- Al4TeSe2S, sheet, +1.5% biaxial strain in its plane: PBE (remark: doubtful) valence band maximum below the vacuum level 5.67 eV
- TeMoO$_6$, sheet: r2SCAN+SOC (remark: doubtful) valence band maximum below the vacuum level 8.10 eV
- VSSe, sheet: PBE (remark: doubtful) valence band maximum below the vacuum level 5.80 eV
- CuAlI$_4$, sheet, +0.5% biaxial strain in its plane: PW91 valence band maximum below the vacuum level 4.88 eV